DFT results

We ran rev-vdW-DF2 on the CHCCHCHCC + O → CCCHCHCC + OH reaction with all species adsorbed on Rh(100) and found that its C-H distance in the transition state (breaking bond) is 1.36 Å, its H-O distance in the transition state (forming bond) is 1.30 Å, its magnitude of the transition state's imaginary frequency (rigid slab) is 1563 cm-1, its net Bader charge on the adsorbate in the transition state is -1.43 e and its zero-point correction to the forward barrier is -0.11 eV.
We ran B3LYP-D4/C-PCM on the first transition state in the aqueous cleavage of the Si-O bond of Si(OSiH3)(OH)2-OH (a cluster model of SiO2) by water (helped by H3PO4) (3 further explicit waters, etchant at 1 mol/L, associative path; at this point: Si-O forms and H transfer) and found that its Si-O distance (bond to the leaving group) is 1.792 Å, its magnitude of the imaginary frequency is 637 cm-1, its Si-O distance (forming bond) is 2.003 Å and its angle between the forming bond and the bond to the leaving group is 175 degrees.
When the reaction SiH3Cl* → SiH2Cl* + H* on Si-terminated tetragonal MoSi2(112) precovered with 19.4 Mo per nm² (1.24 nm² cell) is calculated with r2SCAN+rVV10//rev-vdW-DF2 (remark: the same calculation in rev-vdW-DF2 missed its lab check on clean surfaces' barriers; an adsorbed state may be short-lived; the path may rise further; only an estimate, as no saddle converged), the reverse activation barrier from the separately adsorbed products is 2.79 eV.
We ran hybrid DFT (HSE06) on an Al-for-Si substitution next to a C-site vacancy in 4H-silicon carbide (energetically preferred configuration in each charge state) (remark: the spin is unsure; not checked against measurements) and found that its lowest principal value of the elastic dipole (positive if it expands the crystal) (charge -1, Fermi level at the valence band top) is -11.3 eV, its middle principal value of the elastic dipole (positive if it expands the crystal) (charge -1, Fermi level at the valence band top) is -3.8 eV and its highest principal value of the elastic dipole (positive if it expands the crystal) (charge -1, Fermi level at the valence band top) is 18.5 eV.